Computed values

| Formula | Symmetry | Case | Method | Remark | Result |
|---|---|---|---|---|---|
| monolayer MoS2, after replacing 11.5 S per nm² by Cl | - | reaction S(surface) + 1/2 Cl2(g) → Cl(surface) + 1/2 S2(g), 1.40 nm² cell | HSE06//r2SCAN+rVV10 | not checked against measurements | average reaction energy from zero to this coverage 1.04 eV |
| CH3NHCH2CH2N(CH3)CH3 adsorbate on CoSi2(111), Si-terminated | - | - | rev-vdW-DF2 | - | ΔZPVE on adsorption 0.11 eV; net adsorbate charge (Bader partitioning of the electron density) -0.04 e; work function change upon adsorption at one adsorbate per 1.12 nm² -1.96 eV; harmonic ν_max of the adsorbate 3236 cm-1 |
| electron-induced heterolytic dissociation Se(CF3)Cl → SeCl⁻ + CF3⁺ in the gas phase | - | - | PBE0-D3(BJ)//ωB97X-D3(BJ) | not checked against measurements | Eth (thermochemical, 0 K) 9.15 eV |
| Br adatoms on the Al-terminated (110) surface of γ-TiAl | - | 1.37 nm² cell | r2SCAN+rVV10//rev-vdW-DF2 | not checked against measurements; the surface itself rearranges; at best metastable in rev-vdW-DF2; may be far too high, as forms that rebuild the surface were set aside; the slab's lower magnetic state isn't used | average formation energy per adsorbate at a coverage of 9.5 nm⁻², relative to gas-phase Br2 -1.94 eV |
| amorphous Al2O3 surface with F at an areal density of 7.2 atoms/nm² | - | In atom (bonded to 3 C, and to F of the surface) of intact adsorbed InMe3, coverage 0.90 per nm² | PBEsol ΔSCF on r2SCAN+rVV10 geometries | its lab check passed, but had no case like this; one small patch, and a learned potential made the glass; the surface is metastable, as it has a lower form; its calibration, in a metal, may not carry over; at best metastable, as a reacted form is lower; a bond of the surface opens | In 3d5/2 binding energy (referenced to the vacuum level of the adsorbate-free surface, calibrated to one measured line) 451.96 eV |
| gas-phase DEA channel HfCl(NH2)2 + e⁻ → HfCl(NH2)⁻ + NH2 | - | - | B2GP-PLYP-D3(BJ)//ωB97X-D3(BJ) | not checked against measurements | Eth (thermochemical, 0 K) 3.74 eV |
| Si | - | Ge–vacancy pair (Ge_Si–Va_Si), in its lowest form at each charge | DD-r2SCAN | the spin is unsure | minimum principal component of the elastic dipole tensor for q = 0 (positive = expansive) -18.2 eV; P2 (q = 0), elastic dipole tensor eigenvalue with P1 ≤ P2 ≤ P3 (positive for expansion) -17.8 eV; largest eigenvalue of the defect force-dipole tensor at charge 0 (positive when the defect expands the lattice) 1.9 eV |
| bare W(110) | - | reaction Hf(NEtMe)4 → C12H31HfN4* + H* (by C-H scission; Hf(NEtMe)4 = tetrakis(ethylmethylamido)hafnium) at a full inhibitor layer of (dimethylamino)trimethylsilane (bound by SiMe3(NMe2) → SiC5H14N* + ½ H2; 2.0 per nm²), 1.48 nm² cell, gas at 10 Pa | transition-state theory on rev-vdW-DF2//r2SCAN+rVV10 | not checked against measurements; its electronic state is in doubt; the inhibitors move aside, over an unknown barrier; with estimated vibrations | Arrhenius Ea of the reaction from the adsorbed state at 250 °C 1.23 eV; log10 k_fwd (k_fwd in s⁻¹, adsorbed reactant) at 250 °C -2.5 |
| the gas-phase dissociative electron attachment e⁻ + CH2(SiCl3)2 → SiCl3CHSiCl3⁻ + H | - | parent molecule: bis(trichlorosilyl)methane | CCSD(T)//ωB97X-D3(BJ) | not checked against measurements | Eth (thermochemical, 0 K) 0.78 eV |
| ZnInGaO4 | R3m | Ag on Zn's site, with the pure elements as reservoirs | DFT-HSE06 | not checked against measurements | formation energy with the Fermi level at midgap 4.31 eV; lowest-formation-energy charge state at midgap 0.00 e; defect formation energy at the valence band maximum (q = +2) 3.29 eV; defect formation energy at the valence band maximum (q = +1) 3.31 eV; defect formation energy at the valence band maximum (q = 0) 4.31 eV; defect formation energy at the valence band maximum (q = -1) 6.45 eV |
| O solutes at the symmetric Σ11 (113)[1-10] tilt boundary in fcc Ir | - | substituting for Ir, 1.17 solute atoms per nm² | PBEsol + Landauer transport | the same calculation in r2SCAN missed its lab check on pure metals' clean boundaries; may not be converged | RA_doped − RA_clean 0.074 fΩ m²; RA product 0.355 fΩ m²; mean electron reflection probability 42.1 %; G/A (Landauer) 1.187 ×10¹⁵ S/m² |
| amorphous TiO2 with 4.1×10¹⁴ OH/cm² | - | reaction O-H* + Ru(EtCp)2 → O-Ru(EtCp)* + EtCpH (Ru(EtCp)2 = bis(ethylcyclopentadienyl)ruthenium) at a full inhibitor layer of acetylacetone (enol) (bound by Hacac + OH* → C5H7O2* + H2O; 2.0 per nm²), less one molecule per cell,, 1.46 nm² cell | optB88-vdW//r2SCAN+rVV10 | not checked against measurements; one patch of a glass that a learned potential made | transition-state energy relative to the separated reactants 1.05 eV; activation energy from the adsorbed state 2.26 eV; ETS(inhibited) − ETS(uninhibited), each at its best site 1.02 eV; ΔE, separated reactants → adsorbed products -0.22 eV; reaction energy to the fully separated products, referenced to the separated reactants 1.01 eV |